compound	symmetry	case	theory	remark	result
amorphous oxide with a metal composition of In:Ga:Zn = 2:3:1	-	O atom (bonded to 3 Ga; 3.21 Å from the defect) at interstitial H (charge -1; as H on metal; nearest metals Zn at 1.6 Å, Ga at 1.7 Å, Ga at 3.2 Å, Ga at 3.5 Å and Zn at 3.6 Å)	r²SCAN	such values missed their lab check; a learned potential made the glass; usually not the lowest form at this charge	C_Q (e²qQ/h) of ¹⁷O 6.19 MHz; asymmetry parameter η of the electric field gradient tensor 0.34
Ge4SeS3	P-1	Bi on Se's site, an ordered alloy	DD-RSH-CAM	a charge may not be stable; this method missed its lab check on levels	PL FWHM (300 K, electron capture, initial charge 0) 0.28 eV
hydroxylated monoclinic ZrO2(001), with 7.5 bridging OH per nm²	-	reaction O-H* + Ta(NMe2)5 → O-Ta(NMe2)4* + HNMe2 (first ligand exchange), 1.07 nm² cell	ωB97M-V//r2SCAN+rVV10	r2SCAN+rVV10 missed its lab check on barriers; crowded by its periodic images	transition-state energy relative to the adsorbed state 0.19 eV; ΔE_TS with reactants at infinite separation as reference -1.12 eV; backward barrier from the adsorbed products 0.73 eV
α-alumina	-	(H(i)–Zn(Al)) defect complex, charge -1, spin 1/2, about C3 symmetry, nucleus: Al with 6 O at 1.85 to 1.98 Å, 3.68 Å from the atom with the most spin, mean of 3 alike	HSE	this charge is never the stable one; the isotropic part lacks core polarization	principal ²⁷Al hyperfine coupling of smallest magnitude 4.65 MHz; intermediate-magnitude principal component of A(²⁷Al) 4.84 MHz; largest-magnitude principal component of A(²⁷Al) 6.73 MHz
HfZrO4	Pc	N on O's site next to Ta on Hf's site, polar orthorhombic phase, Hf and Zr in alternate (001) planes, charge 0, on the O site with 2 Hf at 2.13 to 2.25 Å and 2 Zr at 2.13 to 2.26 Å	r²SCAN	such values missed their lab check, which had only other elements	Zr 3d binding energy shift from the defect-free crystal in the initial-state approximation, for one atom 2.7 Å from the defect centre (lower value of 2 site types at this distance) -0.28 eV; initial-state ΔE_B(Zr 3d) w.r.t. perfect crystal (one atom at r = 2.7 Å from defect center, higher-valued of 2 site types at this r) -0.12 eV; initial-state Hf 4f core-level shift ΔE_B with respect to the perfect crystal for the atom at 2.7 Å from the defect centre -0.12 eV
dissociation of adsorbed SiH3CH3 into adsorbed CH3 and SiH3 on Si-terminated TaSi2(10-12) with 17.7 preadsorbed Ta atoms per nm²	-	slab cell with a surface area of 1.53 nm²	harmonic transition-state theory on optB88-vdW//rev-vdW-DF2	the same calculation in rev-vdW-DF2 missed its lab check on clean surfaces' barriers; the layer has a lower arrangement that the search missed; the barrier may be too high, as the path starts above the reactants' lowest state	log10 of the reaction probability per incident gas molecule at 300 °C 0.0
bare cubic TaN(100), distorted	-	reaction MoO2Cl* → MoO2* + Cl* (further dissociation; following MoO2Cl2 → MoO2Cl* + Cl*; the grafted Mo is bonded to one N and one Ta of the surface), in-plane supercell area 1.54 nm²	rev-vdW-DF2//r2SCAN+rVV10	not checked against measurements; its electronic state is in doubt; other bonds change too; the ideal slab's distortion is peculiar to this cell; the starting surface has a lower form	reaction energy, E(products) − E(reactants) -0.40 eV
Ni2Si	Pnma	Cd on Ni's site, the lowest of the inequivalent sites, rich limits set by the pure elements or spontaneous vacancies, ignoring other compounds	r²SCAN	not checked against measurements	Cd impurity formation energy in the Ni-rich limit, referenced to bulk Cd 2.71 eV; Cd impurity formation energy in the Si-rich limit, referenced to bulk Cd 1.92 eV
β-Si3N4(0001) with 6.0 NH2/nm² and 6.0 NH/nm²	-	band of the bend of NH bonded to two Si (the lower in wavenumber of 2 such; one mode per cell) at the reacting site before the step N-H* + Ru(EtCp)(dmpd) → N-Ru(EtCp)* + Hdmpd (dmpd = 2,4-dimethylpentadienyl), 1.5 nm² per periodic cell	rev-vdW-DF2	such values missed their lab check in r2SCAN+rVV10; less sure, as it couples to atoms that were held	harmonic normal-mode frequency 781 cm⁻¹
H2-adsorbed hydroxylated m-HfO2 (001) surface, 7.6 bridging OH groups/nm²	-	coverage 0.95 × 10¹⁴ cm⁻², molecular state	rev-vdW-DF2//r2SCAN+rVV10	not checked against measurements	E_ad (negative values indicate attraction to the surface) -0.09 eV
clean Mo(110)	-	band of the up-and-down vibration of H bonded to three Mo (mixed with the in-plane vibration of H bonded to three Mo; one mode per cell) at the reacting site before the step Me* + H* → CH4 (earlier: CH4 dissociates at a bond to H), 1.1 nm² per periodic cell	GGA-PBEsol	not checked against measurements	surface-normal component of the infrared intensity per cell 0.3 km/mol
interfacial N dangling bond backed by three Ga, with F added, in HfO2/GaN(0001)	-	1.2 Å inside GaN from interface 2, HfO2/GaN on the (000-1) N face	HISS	one site in one model; a lower structure may be missing; the passivant also bonds to other atoms; the passivant doesn't stay bonded at the defect; the defect moves or rebonds away from this site; the same calculation in HSE06 missed its lab check	defect transition level (0/-1) above E_V of GaN 0.49 eV
an O vacancy with added 2 H near the interface of amorphous HfO2 on amorphous SiO2 (model 2)	-	0.3 Å into the amorphous HfO2 from interface 1	HSE	one site in one model; the passivant doesn't stay bonded at the defect	total spin moment in charge state +4 0.00 μB
oxygen vacancy with incorporated hydrogen near the interface between amorphous HfO2 and the amorphous InGaZnO4 beneath it	-	at a depth of 2.0 Å in amorphous InGaZnO4 from interface 2	HSE	one site in one model; one charge is only metastable; the glass itself may hold the carrier; the passivant doesn't stay bonded at the defect; includes a wider rearrangement of the stack; its depth differs with its charge; this method missed its lab check	ε(+3/+2) − E_VBM, a-InGaZnO4 3.35 eV; ε(+3/+1) − E_VBM, a-InGaZnO4 2.78 eV
amorphous oxide with a metal composition of In:Ga:Zn = 1:1:2	-	O atom (of a hydroxyl; neighbours Ga at 1.85 Å (which has 4 O), Zn at 2.20 Å (4 O), In at 2.22 Å (5 O); H at 1.015 Å; 1.01 Å from the defect) at interstitial H (charge +1; as a hydroxyl; nearest metals Ga at 2.5 Å, In at 2.7 Å, Zn at 2.7 Å, Zn at 2.7 Å and Zn at 2.9 Å), 1 eV broadening, energies calibrated against the measured ZnO peak	r2SCAN with half a core hole	not checked against measurements; a learned potential made the glass	O K-edge XANES peak height (absolute cross section, peak 1 of 3) 0.68 Mb; oxygen K-edge photoabsorption cross section at peak 2 of 3 1.48 Mb; maximum cross-section of the 3rd of 3 peaks in the O K-edge absorption spectrum 1.23 Mb
*CH3CH2OH → *CH3CHOH + *H on Rh(111) predosed with fluorine to 9.9 atoms nm⁻²	-	slab cell with a surface area of 1.01 nm²	RPBE//rev-vdW-DF2	not checked against measurements; includes a transfer of charge that depends on the cell, and is probably overstated	reaction energy E_rxn, non-interacting separate adsorbates -0.56 eV